BaSr<sub>2</sub>PtO<sub>6</sub> (P2<sub>1</sub>/c) by r2SCAN → stiffness coefficient c<sub>11</sub> 144 GPa, stiffness coefficient c<sub>12</sub> 89.9 GPa, stiffness coefficient c<sub>13</sub> 74.3 GPa, stiffness coefficient c<sub>22</sub> 163 GPa, stiffness coefficient c<sub>23</sub> 51.2 GPa, stiffness coefficient c<sub>33</sub> 125 GPa
HfTi3Si4 (Pm) by r2SCAN → stiffness coefficient c<sub>11</sub> 323 GPa, stiffness coefficient c<sub>12</sub> 80.6 GPa, stiffness coefficient c<sub>13</sub> 83.9 GPa, stiffness coefficient c<sub>22</sub> 281 GPa, stiffness coefficient c<sub>23</sub> 115 GPa, stiffness coefficient c<sub>33</sub> 237 GPa
Chevrel-phase LaMo<sub>6</sub>S<sub>8</sub> by r2SCAN → stiffness coefficient c<sub>15</sub> 0.3 GPa
C8H8AgN3O3 (P-1) by r²SCAN+rVV10 → stiffness coefficient c<sub>44</sub> 11.4 GPa, stiffness coefficient c<sub>55</sub> 5.2 GPa, stiffness coefficient c<sub>66</sub> 4.4 GPa, stiffness coefficient c<sub>14</sub> 2.9 GPa, stiffness coefficient c<sub>15</sub> 1.0 GPa, stiffness coefficient c<sub>16</sub> 1.5 GPa
Zr5AlSb2 (I4/mcm) by r2SCAN → stiffness coefficient c<sub>11</sub> 225 GPa, stiffness coefficient c<sub>12</sub> 89.8 GPa, stiffness coefficient c<sub>13</sub> 60.1 GPa, stiffness coefficient c<sub>33</sub> 194 GPa, stiffness coefficient c<sub>44</sub> 48.0 GPa, stiffness coefficient c<sub>66</sub> 80.1 GPa
C<sub>11</sub>H<sub>8</sub>FeN<sub>4</sub>O<sub>7</sub> (P-1) by r²SCAN+rVV10 → stiffness coefficient c<sub>11</sub> 17.7 GPa, stiffness coefficient c<sub>12</sub> 16.4 GPa, stiffness coefficient c<sub>13</sub> 17.4 GPa, stiffness coefficient c<sub>22</sub> 75.3 GPa, stiffness coefficient c<sub>23</sub> 26.5 GPa, stiffness coefficient c<sub>33</sub> 45.4 GPa
Ca3Pd3Cu (Cmcm) by r2SCAN → stiffness coefficient c<sub>44</sub> 31.1 GPa, stiffness coefficient c<sub>55</sub> 27.1 GPa, stiffness coefficient c<sub>66</sub> 25.0 GPa
Sc3Rh4Ga2 (P-3m1) by r2SCAN → stiffness coefficient c<sub>11</sub> 238 GPa, stiffness coefficient c<sub>12</sub> 119 GPa, stiffness coefficient c<sub>13</sub> 87.8 GPa, stiffness coefficient c<sub>33</sub> 220 GPa, stiffness coefficient c<sub>44</sub> 67.5 GPa, stiffness coefficient c<sub>14</sub> -12.9 GPa
Mn3Ni3AsP2 (P-62m) by r2SCAN → stiffness coefficient c<sub>11</sub> 233 GPa, stiffness coefficient c<sub>12</sub> 84.6 GPa, stiffness coefficient c<sub>13</sub> 85.3 GPa, stiffness coefficient c<sub>33</sub> 199 GPa, stiffness coefficient c<sub>44</sub> 57.7 GPa
Mn<sub>2</sub>TiGa (P4/mmm) by r2SCAN → stiffness coefficient c<sub>11</sub> 194 GPa, stiffness coefficient c<sub>12</sub> 82.2 GPa, stiffness coefficient c<sub>13</sub> 76.9 GPa, stiffness coefficient c<sub>33</sub> 133 GPa, stiffness coefficient c<sub>44</sub> 101 GPa, stiffness coefficient c<sub>66</sub> 102 GPa
Ce<sub>2</sub>Ni<sub>3</sub>Si<sub>5</sub> (Ibam) by r2SCAN → stiffness coefficient c<sub>44</sub> 94.0 GPa, stiffness coefficient c<sub>55</sub> 93.9 GPa, stiffness coefficient c<sub>66</sub> 105 GPa
Rb<sub>2</sub>Li<sub>14</sub>Pb<sub>3</sub>O<sub>14</sub> (Immm) by r2SCAN → stiffness coefficient c<sub>11</sub> 170 GPa, stiffness coefficient c<sub>12</sub> 51.4 GPa, stiffness coefficient c<sub>13</sub> 59.8 GPa, stiffness coefficient c<sub>22</sub> 125 GPa, stiffness coefficient c<sub>23</sub> 40.1 GPa, stiffness coefficient c<sub>33</sub> 136 GPa
Zn<sub>2</sub>Sn (Imm2) by r2SCAN → stiffness coefficient c<sub>11</sub> 107 GPa, stiffness coefficient c<sub>12</sub> 49.6 GPa, stiffness coefficient c<sub>13</sub> 40.2 GPa, stiffness coefficient c<sub>22</sub> 115 GPa, stiffness coefficient c<sub>23</sub> 47.0 GPa, stiffness coefficient c<sub>33</sub> 94.5 GPa
SrZnMnSe3 (Cmcm) by r2SCAN (remark: elastically unstable) → stiffness coefficient c<sub>44</sub> -5.8 GPa, stiffness coefficient c<sub>55</sub> 26.7 GPa, stiffness coefficient c<sub>66</sub> 32.3 GPa
La<sub>4</sub>RhPtTe<sub>2</sub> (P2/m) by r²SCAN+rVV10 → stiffness coefficient c<sub>11</sub> 98.0 GPa, stiffness coefficient c<sub>12</sub> 41.8 GPa, stiffness coefficient c<sub>13</sub> 49.4 GPa, stiffness coefficient c<sub>22</sub> 98.0 GPa, stiffness coefficient c<sub>23</sub> 49.4 GPa, stiffness coefficient c<sub>33</sub> 108 GPa
YNiAg (Cmcm) by r2SCAN → stiffness coefficient c<sub>11</sub> 112 GPa, stiffness coefficient c<sub>12</sub> 61.2 GPa, stiffness coefficient c<sub>13</sub> 71.1 GPa, stiffness coefficient c<sub>22</sub> 160 GPa, stiffness coefficient c<sub>23</sub> 72.1 GPa, stiffness coefficient c<sub>33</sub> 119 GPa
fluorite-type PtGa<sub>2</sub> (Fm-3m) by r2SCAN → stiffness coefficient c<sub>11</sub> 156 GPa, stiffness coefficient c<sub>12</sub> 125 GPa, stiffness coefficient c<sub>44</sub> 30.5 GPa
ScZr<sub>2</sub>Co<sub>3</sub> (P-3m1) by r2SCAN → stiffness coefficient c<sub>11</sub> 222 GPa, stiffness coefficient c<sub>12</sub> 78.0 GPa, stiffness coefficient c<sub>13</sub> 80.5 GPa, stiffness coefficient c<sub>33</sub> 219 GPa, stiffness coefficient c<sub>44</sub> 74.4 GPa, stiffness coefficient c<sub>14</sub> -4.5 GPa
Y2NiTiO6 (P21/c) by r²SCAN+U → stiffness coefficient c<sub>46</sub> 1.9 GPa
Ru2InGe (P4/mmm) by r2SCAN → stiffness coefficient c<sub>11</sub> 350 GPa, stiffness coefficient c<sub>12</sub> 115 GPa, stiffness coefficient c<sub>13</sub> 141 GPa, stiffness coefficient c<sub>33</sub> 301 GPa, stiffness coefficient c<sub>44</sub> 52.3 GPa, stiffness coefficient c<sub>66</sub> 69.8 GPa
Nb<sub>2</sub>W<sub>6</sub>Mo<sub>3</sub> (C2/m) by r2SCAN → stiffness coefficient c<sub>46</sub> -21.5 GPa
LiGaMo2O8 (P-1) by r2SCAN → stiffness coefficient c<sub>11</sub> 157 GPa, stiffness coefficient c<sub>12</sub> 55.2 GPa, stiffness coefficient c<sub>13</sub> 36.6 GPa, stiffness coefficient c<sub>22</sub> 152 GPa, stiffness coefficient c<sub>23</sub> 51.4 GPa, stiffness coefficient c<sub>33</sub> 67.2 GPa
Sr5Ag4Zn (P4/mmm) by r2SCAN → stiffness coefficient c<sub>11</sub> 50.5 GPa, stiffness coefficient c<sub>12</sub> 21.7 GPa, stiffness coefficient c<sub>13</sub> 20.8 GPa, stiffness coefficient c<sub>33</sub> 51.0 GPa, stiffness coefficient c<sub>44</sub> 15.7 GPa, stiffness coefficient c<sub>66</sub> 16.5 GPa
orthorhombic CoSe<sub>2</sub> (Pnnm) by r2SCAN → stiffness coefficient c<sub>44</sub> 52.1 GPa, stiffness coefficient c<sub>55</sub> 37.0 GPa, stiffness coefficient c<sub>66</sub> 60.0 GPa